DFT results

According to HSE06 on r2SCAN geometries, Sb-substituted InGaZnO4 (R3m, 25% of the Ga sublattice, 3.1×10²¹ cm⁻³) (non-SOC calculation, crystal with distinct Ga and Zn layers, ordered array of charge-neutral dopants, local symmetry Cs, undoped lattice constants from r2SCAN) (remark: not checked against measurements) has a calculated mean energy of the lowest impurity band in the gap (above the valence band edge) of 0.08 eV, a calculated bottom of the lowest impurity band in the gap (above the valence band edge) of -0.05 eV, a calculated top of the lowest impurity band in the gap (above the valence band edge) of 0.17 eV, a filling of the lowest impurity band in the gap of 100 %, a share on Sb of the lowest impurity band in the gap of 0.0 % and a share on Sb's neighbors of the lowest impurity band in the gap of 44 %.